formula, space group, system, method, ΔE_sub [eV]
Ge2BiSb3Te8, Cm, "Pb substituting for Sb (site 2 of 3), 1 in 9", r²SCAN+rVV10, -0.57
orthorhombic Sc4In3AlN8 (scandium indium aluminum nitride), "Pmm2, #25", "C-for-N substitution (site 3 of 6), substituted fraction x = 1/16", r²SCAN+D3(BJ)-ATM, 3.98
orthorhombic AuAg5In2 intermetallic, "Pbam, #55", "Cu-for-Ag substitution (site 3 of 3), substituted fraction x = 1/20", DFT (PBEsol), 0.31
perovskite SrSnO3, "Pnma, #62", "Ca-for-Sr substitution, substituted fraction x = 1/8", MACE-MPA-0 (machine-learned potential), 0.06